First-principles data

* OH-terminated amorphous SiO2 (4.1 OH nm⁻²), reaction [C6H14Si]H* + RuO4 → [C6H14Si]ORuO2(OH)* at a full inhibitor layer of butyl(dimethylamino)dimethylsilane (bound by SiMe2(nBu)(NMe2) + H* → SiC6H15* + C2H7N; 2.1 per nm²), A = 1.45 nm² per cell: optB88-vdW//r²SCAN+rVV10 (remark: not checked against measurements; one patch of a glass that a learned potential made; the slab has a lower form) transition-state energy relative to the separated reactants 0.41 eV, energy barrier with respect to the adsorbed state 1.09 eV, reaction energy with the products still adsorbed, referenced to the separated reactants -1.02 eV